Computed values

## Y5RuCu4, (110) film, about 7 Å thick, with Ag for the outermost Cu
HSE06 results
density of electronic states g(E) within roughly 0.2 eV on either side of the Fermi level: 0.657 states/eV per atom

## AlV8 (110) in I4/mmm, 18.9 Å thick film
MACE-MPA-0 (machine-learned potential) results
surface energy σ: 2.63 J m-2

## La2Se12Ti13 in C2/m, two widely spaced dopants
PET-OMat-S (machine-learned potential) results
pair interaction energy E_int (negative values indicate attraction): -1.055 eV

## Mo4ReS8Se2 in Cm, nanosheet, 2L
HSE03 results
electron work function: 4.10 eV

## O4SbTl in Cmmm
MACE-MPA-0 (machine-learned potential) results
volume per atom: 13.8 Å^3/atom

## CdCs2GeOS3 in P1
MACE-MPA-0 (machine-learned potential) results
G_Hill: 8.12 GPa
polycrystalline Young's modulus (Hill): 21.88 GPa
Γ-point frequency of the computational cell's topmost phonon branch: 653.1 cm⁻¹
Hill-averaged Poisson ratio: 0.347
v_L (polycrystal): 2.969 km/s
transverse acoustic velocity v_T in polycrystalline form: 1.437 km/s

## Hf2Se2Te4Ti in C2/m, nanosheet, layer number N = 1
r2SCAN+D3(BJ) results
density of electronic states g(E) within roughly 0.2 eV on either side of the Fermi level: 0.202 states/eV per atom

## Pb3Se5Sn2 (11-20) in R-3m, 6.4 Å thick film
PBEsol results
calculated band gap: 0.00 eV

## La4PdRh in P4/mcc, neutral missing palladium atom (V_Pd), 24 atoms per supercell
r²SCAN results
density of electronic states g(E) within roughly 0.4 eV on either side of the Fermi level: 1.175 states/eV per atom

## TiVN in P3m1
r²SCAN results
unit-cell parameter a: 2.911 Å
lattice parameter c: 4.608 Å

## TiW3 in Fm-3m, (110) surface, 6.7 Å film
r2SCAN+SOC results
electron work function: 4.81 eV

## Ga2LaMgNi2 in P-3m1
r²SCAN results
volume per atom: 18.0 Å^3/atom